When La1 V1 Zn2 [P4/mmm] is calculated with PBEsol (remark: not the ground state), the density is 7.098 g/cm³, the mean distance to the nearest neighbour is 2.732 Å, the lattice constant a is 3.302 Å, the lattice constant c is 6.879 Å and the mean distance from the V site to its 8 nearest neighbours is 2.658 Å.